[rev-vdW-DF2] Si3H8 adsorbed on the CH3CH(CH3)O-precovered, Si-terminated C54-TiSi2(111) surface (4.4 CH3CH(CH3)O/nm²), A = 1.36 nm² (remark: the surface itself rearranges; the layer rearranges into a lower form than its reference; an adsorbed state may be short-lived; it may split as it lands; the search may have missed a lower arrangement of the layer): adsorbate net charge from Bader charge analysis = 0.01 e, ΔWF on adsorption = 0.02 eV, highest-frequency harmonic mode of the adsorbate = 2165 cm⁻¹
[TASK] interstitial O near the SiO2/Si(111) interface, 2.9 Å from interface 1 on the a-SiO2 side, q = 0: 1 O + 1 Si neighbours, q = -2: 2 Si neighbours (remark: one site in one model; one charge is only metastable; includes a wider rearrangement of the stack; the same calculation in HSE06 missed its lab check): 0/-2 CTL with respect to the VBM of Si = -0.64 eV, -1/-2 CTL with respect to the VBM of Si = -1.36 eV
[r²SCAN ΔSCF on r²SCAN+rVV10 geometries] clean (0001) surface of β-Si3N4, C atom (bonded to O and 2 Co, and to N of the surface) of intact adsorbed dicobalt hexacarbonyl tert-butylacetylene, adsorbate coverage of 0.67 per nm² (remark: not checked against measurements; the surface is metastable, as it has a lower form; partly dissociated, with a bond stretched by over 18%; at best metastable, as a reacted form is lower; a bond of the surface opens; less sure, as electrons probably drifted into a level that the hole pulls down): core-level C 1s binding-energy shift (relative to C bonded to O and Co in gaseous CCTBA, a mean over 6 such atoms) = -1.26 eV, final-state (screening) part of the C 1s shift (relative to C bonded to O and Co in gaseous CCTBA, a mean over 6 such atoms) = -2.37 eV
[PBEsol] Ruddlesden-Popper-type Sr4Ti3O10 with barium substituting for 1 of the strontium atoms in 2 formula units, stress-free, space group Amm2, the ideal Ruddlesden-Popper cell's axes a ≤ b, single domain at 0 K and fixed strain (remark: the same calculation in r2SCAN+rVV10 missed its lab check; a very soft mode makes the permittivity uncertain along one axis; functionals disagree over twofold along one direction): static relative permittivity εr (lowest principal value) = 41.3, middle eigenvalue of ε_static = 1080, largest principal static dielectric constant = 2010
[rev-vdW-DF2 with HSE06 band edges] cubic ordered Mg0.25Zn0.75Se (P-43m), interstitial Pt, chemically ordered alloy, elemental reservoirs (Δμi = 0 for all species) (remark: a lower state may be missing; not checked against measurements): formation energy (EF = Eg/2) = 2.08 eV, thermodynamically stable charge state at EF = E_VBM + Eg/2 = 0.00 e
[PBEsol + Landauer transport] Σ7(321)[-111] symmetric tilt GB of CsCl-type NiAl with Co replacing Al, 3.26 solute atoms/nm² (remark: the same calculation in r2SCAN missed its lab check on pure metals' clean boundaries; the functionals differ widely on the added resistance; what a magnetic solute adds depends strongly on the functional; may not be converged): AR_↑ = 1.45 fΩ m², AR_↓ = 1.83 fΩ m²
[LDA] antipolar o-HfO2 (Pbca) with Ti substituted at 6.25% of the cation sites, epitaxially strained to the (001) plane of the polar phase at 0% biaxial strain, in its own lowest-energy orientation, single Hf30Ti2O64 SQS (remark: not checked against measurements): energy referenced to the polar Pca21 film = -15.9 meV per formula unit
[r²SCAN on r²SCAN+rVV10 geometries] amorphous Hf2Si2O5N2 network, reaction Hf-O + HCl → Hf-Cl + H-O of one molecule with one Hf-O bond, at a typical Hf–O–Hf linkage of 132°, breaking bond 1.97 Å, target Hf bonded to 4 O and 2 N, leaving O to 2 Hf (remark: the same calculation in r2SCAN+rVV10 missed its lab check on reaction energies; a learned potential made the glass; other bonds change too; the search is unsure in glasses with a metal; the molecule falls apart with no barrier; the attacked bond doesn't fully break): energy of reaction from the separated gas molecule and glass, negative when energetically favored = 0.73 eV
[HSE06] Zr replacing Si near the interface of (100)-oriented orthorhombic Hf0.5Zr0.5O2 on amorphous SiO2, 4-coordinated site (all O) in amorphous SiO2, 1.5 Å away from interface 1 (remark: one site in one model; this method missed its lab check): isotropic Zr-91 hyperfine coupling constant of the atom with the largest spin density, charge state -1 = 99.2 MHz
[HSE06] HfZrO4 (Pc), La on Zr's site next to Sr on Hf's site, polar orthorhombic phase, Hf and Zr in alternate (001) planes, charge 0, spin 1/2, about C1 symmetry, nucleus: Hf with 7 O at 2.06 to 2.23 Å, 3.19 Å from the atom with the most spin (remark: the defect's images may have set the spin's place): spin density integrated over the atom's Voronoi cell = -0.006 electrons, integrated d spin density inside the atomic PAW sphere = -0.007 electrons
[DD-RSH-CAM] InAl3As4 (P-43m), W on Al's site, an ordered alloy: d_min(W–As), q = 0 = 2.51 angstrom, Δr(W) from the lattice site, q = 0 = 0.02 angstrom, d_min(W–As), q = -1 = 2.54 angstrom, Δr(W) from the lattice site, q = -1 = 0.00 angstrom
[r2SCAN] α-Al2O3 (R-3c), Te on O's site, net spin 0 μB at charge +6 and 1 μB at charge +5 (remark: it has rearranged away from the named sites; the same atoms are lower as another defect; an unsure charge correction; such values missed their lab check): FWHM at 0 K of the luminescence from electron capture by a centre of charge +6 = 0.69 eV
[RPBE on rescaled r²SCAN geometries] hexagonal Ti5Si3 (P6_3/mcm), He bound to the Ti vacancy, lowest of the inequivalent Ti sites, He with 8 Ti and 6 Si neighbours, vacancy formation included, He referenced to He gas, removed Ti to the pure element (remark: not checked against measurements): dissolution energy neglecting zero-point vibrations = 4.15 eV, solution energy including r2SCAN zero-point energy = 4.23 eV
[TASK] vacant O site with NH introduced, near the interface of amorphous HfO2 on amorphous InGa3Zn2O8, distance from interface 1 into the amorphous HfO2: 0.2 Å (remark: one site in one model; the glass itself may hold the carrier; the passivant doesn't stay bonded at the defect; includes a wider rearrangement of the stack; the same calculation in HSE06 missed its lab check): (+5/+4) charge transition level above the VBM of amorphous InGa3Zn2O8 = 0.94 eV, (+4/0) charge transition level above the VBM of amorphous InGa3Zn2O8 = 1.95 eV
[r²SCAN on r²SCAN+rVV10 geometries] hydroxylated m-HfO2(001) slab with 7.6 bridge-bonded OH per nm² of surface, O atom (bonded to H and C, and to Hf of the surface; donating an H bond to O) of intact adsorbed EtOH, adsorbate coverage of 0.95 per nm²: ground-state q_Bader(O) = -1.26 e, final-state Bader charge of O, including the core-hole charge = -0.79 e, Bader electrons gained by the adsorbate upon core-hole creation (overestimates the charge transfer) = 0.17
[optB88-vdW//rev-vdW-DF2] the reaction Rh(hfac)(CO)2* → Rh(CF3C(O)CC(CF3)O)(CO)2* + H* on Rh(111) precovered with 5.7 NH per nm², 1.57 nm² cell, hfac: hexafluoroacetylacetonate (remark: the same calculation in rev-vdW-DF2 missed its lab check on clean surfaces' barriers; the barrier may be too high, as the path starts above the reactants' lowest state): reaction barrier measured from the adsorbed reactant = 2.30 eV, transition-state energy relative to the gas-phase reactant = -0.63 eV, ETS(covered) − ETS(clean), both relative to the gas phase = 1.29 eV
[harmonic transition-state theory on RPBE//rev-vdW-DF2] reaction IrCp(CO)2* + H* → Ir(CO)2* + CpH* on Ir(211) precovered with 5.5 H per nm², A = 1.82 nm² (remark: an adsorbate's ring lies on the surface, and has nearly left its metal; the barrier may be too low, as DFT didn't follow the whole path; only an estimate, as no saddle converged; may be too fast, as any rise to the separated fragments isn't counted): log10(kf/s⁻¹) at 200 °C, per site at unit coverages = 2.7, log10(kf/s⁻¹) at 300 °C, per site at unit coverages = 4.6, log10(kf/s⁻¹) at 400 °C, per site at unit coverages = 6.0
[r2SCAN] zinc-blende ZnSe, Zn-site Pb, net magnetization 0 μB (q = +2), 1 μB (q = +1) (remark: this method missed its lab check): ε(+2/+1) − Ev = 0.03 eV, Ec − ε(+2/+1) = 1.84 eV
[r²SCAN with half a core hole] amorphous In-Ga-Zn oxide (In:Ga:Zn = 2:1:3), O atom (neighbours Zn at 2.02 Å (which has 4 O), Zn at 2.04 Å (4 O), In at 2.12 Å (5 O), Zn at 2.21 Å (5 O); 2.69 Å from the defect) at an O vacancy (charge +2; the missing O was bonded to 2 In and 1 Zn; nearest metals Zn at 2.1 Å, In at 2.2 Å, In at 2.3 Å, In at 3.3 Å and Zn at 3.5 Å), 1 eV broadening, energy scale calibrated to ZnO's measured peak (remark: not checked against measurements; a learned potential made the glass): O K-edge absorption cross section at the 1st of 2 peaks = 1.16 Mb, O K-edge absorption cross section at the 2nd of 2 peaks = 0.71 Mb
[ωB97X-D3(BJ)] reaction of PtHF5 with H2 to form PtH2F4 and HF in the gas phase: length of the reacting H–H bond in the second reactant = 0.76 angstrom, second-reactant H–H Mayer bond order for the bond that reacts = 1.00
[detailed balance with unit sticking on optB88-vdW//rev-vdW-DF2] Al(CH3)F2 adsorbed on Pt(111) (remark: the same calculation in rev-vdW-DF2 missed its lab check on binding energies; a bond is so stretched that an adsorbate may be little more than its pieces): lg(k_des/s⁻¹) at T = 200 °C = -1.1, lg(k_des/s⁻¹) at T = 300 °C = 2.0, lg(k_des/s⁻¹) at T = 400 °C = 4.2
[binary-encounter-Bethe (BEB) theory on G0W0 levels//ωB97X-D3(BJ)] gaseous Co(CO)2(NO)(NH3), name: amminedicarbonyl(nitrosyl)cobalt (remark: not checked against measurements; spin-contaminated): Maxwell-averaged electron ionisation rate coefficient ⟨σv⟩ at Te = 2 eV = 7.4e-16 m³/s, Maxwell-averaged electron ionisation rate coefficient ⟨σv⟩ at Te = 3 eV = 4.2e-15 m³/s, Maxwell-averaged electron ionisation rate coefficient ⟨σv⟩ at Te = 5 eV = 2.2e-14 m³/s, Maxwell-averaged electron ionisation rate coefficient ⟨σv⟩ at Te = 10 eV = 1.1e-13 m³/s
[r2SCAN] amorphous oxide with a metal composition of In:Ga:Zn = 10:1:1, O atom (bonded to 3 In and 1 Zn; 2.89 Å from the defect) at interstitial H (charge -1; as H on metal; nearest metals In at 1.8 Å, In at 2.8 Å, Zn at 2.9 Å, Ga at 3.2 Å and In at 3.2 Å) (remark: not checked against measurements; a learned potential made the glass; usually not the lowest form at this charge; includes a lasting rearrangement of the glass; without the cell's charged background, about 0.2 eV higher per unit of positive charge; with the core hole its sign may differ): initial-state O 1s core-level binding energy shift relative to the O average in the defect-free film = 0.79 eV, O 1s BE shift (initial state only, same atom, defective minus pristine) = 0.01 eV
[RPBE//rev-vdW-DF2] the reaction CH3CH2CHC* → CH3CHCHC* + H* on Co/Si-terminated CoSi2(110): reaction barrier measured from the adsorbed reactant = 1.25 eV
[r2SCAN] wurtzite ZnO (P6_3mc), Li–Ag defect pair (Li_i–Ag_Zn), charge state 0 (remark: such values missed their lab check): initial-state O 1s core-level binding-energy shift relative to the perfect crystal, averaged over 2 atoms 1.8 Å from the defect center = -0.30 eV, initial-state O 1s core-level binding energy shift relative to pristine bulk for an atom 2.9 Å from the defect center (3rd highest value among 3 inequivalent site types at that distance) = -0.41 eV, initial-state O 1s core-level binding energy shift relative to the pristine crystal for an atom 2.9 Å from the defect center (2nd highest value among 3 inequivalent site types at that distance) = -0.30 eV, initial-state ΔEB(O 1s), defective minus perfect crystal, for a single atom 2.9 Å from the defect centre (highest signed value of 3 site types there) = 0.17 eV, O 1s binding energy shift relative to defect-free bulk in the initial-state approximation (single atom 3.0 Å from the defect centre) = 0.26 eV, initial-state O 1s core-level binding-energy shift relative to the perfect crystal, averaged over 2 atoms 4.0 Å from the defect center = 0.09 eV
[r2SCAN] amorphous gallium zinc oxide with an atomic Ga:Zn ratio of 5:1, O atom (bonded to 3 Ga; 2.72 Å from the defect) at interstitial H (charge +1; as a hydroxyl; nearest metals Ga at 2.3 Å, Ga at 2.4 Å, Ga at 2.7 Å, Ga at 2.9 Å and Ga at 3.1 Å) (remark: not checked against measurements; a learned potential made the glass; without the cell's charged background, about 0.2 eV higher per unit of positive charge; with the core hole its sign may differ): initial-state O 1s core-level binding energy shift relative to the O average in the defect-free film = -0.11 eV, O 1s BE shift (initial state only, same atom, defective minus pristine) = 0.01 eV
[r²SCAN+rVV10] bare diamond(100) with symmetric dimers (2×1), etch step F2(g) → 2 F (each on 1 C) (F2 breaking its F-F bond), in-plane cell area of 1.01 nm² (remark: not checked against measurements; r2SCAN+rVV10's magnetism here may be an artefact): product energy minus the sum of the isolated reactant energies = -7.46 eV
[LAK with a full core hole on r²SCAN geometries] amorphous InGaZnO4 with a low mass density of 4.75 g cm⁻³, O atom (of those within 4 Å) whose 1s level changes most at an O vacancy (charge +2) (remark: such values missed their lab check; a learned potential made the glass; some sites aren't minima in HSE06; some sites include a lasting rearrangement of the glass): onset energy of oxygen K-shell absorption (0.25 Mb crossing, 1 eV spectral broadening, calibrated with the measured ZnO peak, average of the 3 atoms with bonds to 3 In and 1 Zn) = 530.72 eV, onset energy of oxygen K-shell absorption (0.25 Mb crossing, 1 eV spectral broadening, calibrated with the measured ZnO peak, average of the 6 atoms with bonds to 1 In and 2 Ga) = 531.91 eV, photon energy at which the O K-edge absorption cross-section rises to 0.25 Mb (mean of the 5 sites where the absorber is bonded to 1 In, 1 Ga and 1 Zn, 1 eV broadening, calibrated on the experimental ZnO peak) = 531.85 eV, mean O K-edge centroid energy for 36 sites (528–548 eV window, 1 eV broadening, calibrated against the experimental ZnO peak) = 538.41 eV, O K-edge XANES centroid energy (min. of 36 sites, range 528–548 eV, broadening 1 eV, calibrated to the expt. ZnO peak) = 538.02 eV, O K-edge XANES centroid energy (max. of 36 sites, range 528–548 eV, broadening 1 eV, calibrated to the expt. ZnO peak) = 538.98 eV
[HSE06 on r²SCAN+rVV10 geometries] layered hexagonal (held flat) Al0.67Sc0.33N with Hf on 2.08% of the cation sites and C on 2.08% of the anion sites, stress-free, one quasi-random Al31Sc16HfCN47 cell (remark: not checked against measurements): total energy relative to the wurtzite structure = 75.1 meV per formula unit
[HSE06 on r²SCAN geometries] trigonal V2N (P-31m), Mo diffusing by the vacancy mechanism, occupying the V lattice site, associated with a missing V atom (remark: not checked against measurements; a lower path may be missing; a hybrid on so coarse a k-mesh is unreliable in a metal; activation energies built on it missed their lab check): barrier to migration parallel to the (001) plane = 3.01 eV
[HSE06 on r²SCAN+rVV10 geometries] zinc blende AlN with In on 12.5% of the cation sites and Y on 12.5% of the cation sites, stress-free, one quasi-random Al36In6Y6N48 cell (remark: this method missed its lab check): calculated band gap Eg (counting any defect levels) = 3.79 eV
[rev-vdW-DF2] clean β-Mo2N-structure W2N(001), tetragonal phase, ordered monolayer of the thiol C12H26S (R-SH → RS* + ½ H2, R = dodecyl) (remark: not checked against measurements; the uncoated surface has a lower, rebuilt form; a small difference, which magnifies errors): differential reaction energy per molecule from 3.64 to 5.46 molecules/nm² (negative = favorable) = -3.1 eV